Calculated properties

According to r2SCAN+SOC, CaLa2CuAl3Ge2 in Amm2, no. 38 has a calculated bandgap of 0.00 eV.